| crystal | symmetry | case | method | remark | top optical phonon [cm-1] |
|---|---|---|---|---|---|
| TiRhCu | C2/c | +3% equibiaxial strain in (010) | PBEsol | without LO-TO splitting | 267 |